Computed values

We ran DFT-r2SCAN on an O atom (of a hydroxyl; neighbours Ga at 1.88 Å (which has 4 O), Ga at 1.92 Å (5 O); H at 0.981 Å; 0.98 Å from the defect) at interstitial H (charge +1; as a hydroxyl; nearest metals Ga at 2.4 Å, Ga at 2.6 Å, Ga at 2.8 Å, In at 3.1 Å and Zn at 3.1 Å) in non-crystalline In–Ga–Zn oxide with [In]:[Ga]:[Zn] = 2:1:1 (remark: such values missed their lab check; a learned potential made the glass; the sign means little, as η is near 1) and found that its quadrupole coupling C_Q of ¹⁷O is 7.36 MHz and its field-gradient asymmetry η is 0.84.
When an O atom (bonded to 2 Ga and 2 Zn at 1.99 to 2.13 Å) in amorphous Ga-Zn-O with Ga:Zn = 2:1 (sample 4, generated by quenching, no defect introduced) is calculated with LAK on r2SCAN geometries (remark: such values missed their lab check; a learned potential made the glass), the quadrupole coupling C_Q of ¹⁷O is 2.14 MHz.
We ran DFT-r2SCAN on an O atom (bonded to 3 Ga; 3.21 Å from the defect) at interstitial H (charge -1; as H on metal; nearest metals Zn at 1.6 Å, Ga at 1.7 Å, Ga at 3.2 Å, Ga at 3.5 Å and Zn at 3.6 Å) in non-crystalline In–Ga–Zn oxide with [In]:[Ga]:[Zn] = 2:3:1 (remark: such values missed their lab check; a learned potential made the glass; usually not the lowest form at this charge) and found that its quadrupole coupling C_Q of ¹⁷O is 6.19 MHz and its field-gradient asymmetry η is 0.34.
We ran HSE06 on r2SCAN geometries on an O atom (bonded to 2 In and 1 Ga; 3.61 Å from the defect) at interstitial H (charge -1; as H on metal; nearest metals Ga at 1.7 Å, In at 1.9 Å, In at 2.9 Å, In at 3.2 Å and Ga at 3.6 Å) in amorphous In-Ga-O with In:Ga = 2:1 (remark: such values missed their lab check; a learned potential made the glass; usually not the lowest form at this charge) and found that its quadrupole coupling C_Q of ¹⁷O is 5.72 MHz.
We ran HSE06 on r2SCAN geometries on an O atom (bonded to 3 In; 2.21 Å from the defect) at an O vacancy holding two H (charge +2; as one H on metal and a hydroxyl; the missing O was bonded to 3 In; nearest metals In at 2.2 Å, In at 2.3 Å, In at 2.4 Å, In at 3.2 Å and In at 3.2 Å) in amorphous In2O3 (remark: such values missed their lab check; a learned potential made the glass) and found that its quadrupole coupling C_Q of ¹⁷O is 5.44 MHz.
When an O atom (bonded to 1 Ga and 2 Zn; 3.00 Å from the defect) at an O vacancy (charge 0; the missing O was bonded to 1 Ga and 2 Zn; nearest metals Zn at 1.3 Å, Ga at 1.6 Å, Zn at 1.7 Å, Zn at 3.4 Å and Ga at 3.5 Å) in amorphous Ga-Zn-O with Ga:Zn = 1:2 is calculated with LAK on r2SCAN geometries (remark: such values missed their lab check; a learned potential made the glass), the quadrupole coupling C_Q of ¹⁷O is 5.13 MHz.
We ran LAK on r2SCAN geometries on an O atom (of a hydroxyl; neighbours Zn at 1.94 Å (which has 4 O), Zn at 2.02 Å (4 O), Zn at 2.12 Å (4 O); H at 0.975 Å; 0.97 Å from the defect) at an O vacancy holding two H (charge +2; as one H on metal and a hydroxyl; the missing O was bonded to 1 Ga and 3 Zn; nearest metals Ga at 1.7 Å, Zn at 2.1 Å, Zn at 2.1 Å, Zn at 2.3 Å and Zn at 3.4 Å) in amorphous Ga-Zn-O with Ga:Zn = 1:5 (remark: such values missed their lab check; a learned potential made the glass) and found that its quadrupole coupling C_Q of ¹⁷O is -6.47 MHz and its field-gradient asymmetry η is 0.40.
When an O atom (bonded to 4 Zn; 3.08 Å from the defect) at interstitial H (charge -1; as a hydroxyl; nearest metals Zn at 2.3 Å, Zn at 2.4 Å, Zn at 2.5 Å, In at 2.9 Å and Zn at 2.9 Å) in non-crystalline In–Ga–Zn oxide with [In]:[Ga]:[Zn] = 5:1:6 is calculated with HSE06 on r2SCAN geometries (remark: such values missed their lab check; a learned potential made the glass; it may ionize in a larger cell; metals trap two of the electrons, and in HSE06 such forms are almost never as stable as charge +1; includes a lasting rearrangement of the glass; the sign means little, as η is near 1), the quadrupole coupling C_Q of ¹⁷O is 1.57 MHz.
We ran LAK on r2SCAN geometries on an O atom (bonded to 1 In and 3 Zn; 2.85 Å from the defect) at an O vacancy holding two H (charge 0; as two H on metals; the missing O was bonded to 4 Zn; nearest metals Zn at 1.7 Å, Zn at 2.0 Å, Zn at 2.1 Å, Zn at 2.6 Å and In at 3.1 Å) in amorphous In-Zn-O with In:Zn = 1:5 (remark: such values missed their lab check; a learned potential made the glass) and found that its quadrupole coupling C_Q of ¹⁷O is 1.76 MHz.
We ran HSE06 on r2SCAN geometries on an O atom (bonded to 3 Ga; 3.03 Å from the defect) at an O vacancy holding one H (charge +1; as H on metal; the missing O was bonded to 4 Ga; nearest metals Ga at 1.9 Å, Ga at 2.2 Å, Ga at 2.3 Å, Ga at 2.5 Å and Ga at 3.3 Å) in amorphous In-Ga oxide (In:Ga = 1:5) (remark: such values missed their lab check; a learned potential made the glass) and found that its quadrupole coupling C_Q of ¹⁷O is 5.10 MHz.
When an O atom (bonded to 3 In; 3.70 Å from the defect) at interstitial H (charge -1; as a hydroxyl; nearest metals In at 2.4 Å, In at 2.5 Å, Zn at 2.6 Å, Zn at 2.8 Å and In at 3.0 Å) in amorphous In-Zn-O with In:Zn = 1:3 is calculated with DFT-r2SCAN (remark: such values missed their lab check; a learned potential made the glass; it may ionize in a larger cell; metals trap two of the electrons, and in HSE06 such forms are almost never as stable as charge +1), the quadrupole coupling C_Q of ¹⁷O is 3.84 MHz and the field-gradient asymmetry η is 0.23.
When an O atom (of a hydroxyl; neighbours Zn at 1.96 Å (which has 3 O), Zn at 2.13 Å (4 O), Zn at 2.25 Å (4 O); H at 0.984 Å; 0.98 Å from the defect) at an O vacancy holding two H (charge +2; as one H on metal and a hydroxyl; the missing O was bonded to 1 Ga and 2 Zn; nearest metals Ga at 1.7 Å, Zn at 2.1 Å, Zn at 2.1 Å, Zn at 2.9 Å and Zn at 3.8 Å) in amorphous Ga-Zn oxide (Ga:Zn = 1:1) is calculated with DFT-r2SCAN (remark: such values missed their lab check; a learned potential made the glass), the quadrupole coupling C_Q of ¹⁷O is -4.73 MHz and the field-gradient asymmetry η is 0.50.
We ran r2SCAN with semicore states on an O atom (bonded to 2 In and 1 Ga at 1.85 to 2.13 Å) in non-crystalline In–Ga–Zn oxide with [In]:[Ga]:[Zn] = 10:1:1 (sample 6, generated by quenching, no defect introduced) (remark: such values missed their lab check; a learned potential made the glass) and found that its quadrupole coupling C_Q of ¹⁷O is 4.79 MHz.
When an O atom (bonded to 3 In and 1 Zn; to 3 In without the defect; 2.37 Å from the defect) at an O vacancy holding one H (charge +1; as H on metal; the missing O was bonded to 2 In and 1 Zn; nearest metals Zn at 1.8 Å, In at 2.1 Å, In at 2.6 Å, In at 3.7 Å and Zn at 3.8 Å) in amorphous In-Zn oxide (In:Zn = 2:1) is calculated with LAK on r2SCAN geometries (remark: such values missed their lab check; a learned potential made the glass; includes a lasting rearrangement of the glass; the sign means little, as η is near 1), the quadrupole coupling C_Q of ¹⁷O is -3.78 MHz.
When an O atom (bonded to 3 Ga; 2.88 Å from the defect) at an O vacancy holding one H (charge -1; as H on metal; the missing O was bonded to 1 In and 2 Ga; nearest metals Ga at 1.7 Å, Ga at 2.1 Å, Ga at 2.5 Å, In at 3.2 Å and In at 3.4 Å) in non-crystalline In–Ga–Zn oxide with [In]:[Ga]:[Zn] = 1:2:1 is calculated with HSE06 on r2SCAN geometries (remark: such values missed their lab check; a learned potential made the glass; metals trap two of the electrons, and in HSE06 such forms are almost never as stable as charge +1; includes a lasting rearrangement of the glass), the quadrupole coupling C_Q of ¹⁷O is 5.70 MHz.
When an O atom (bonded to 2 In and 1 Ga; 2.93 Å from the defect) at an O vacancy holding one H (charge -1; as H on metal; the missing O was bonded to 4 In; nearest metals In at 1.9 Å, In at 2.1 Å, In at 2.4 Å, In at 2.9 Å and Ga at 3.5 Å) in non-crystalline In–Ga–Zn oxide with [In]:[Ga]:[Zn] = 3:2:1 is calculated with DFT-r2SCAN (remark: such values missed their lab check; a learned potential made the glass; it may ionize in a larger cell; metals trap two of the electrons, and in HSE06 such forms are almost never as stable as charge +1), the quadrupole coupling C_Q of ¹⁷O is 5.35 MHz and the field-gradient asymmetry η is 0.23.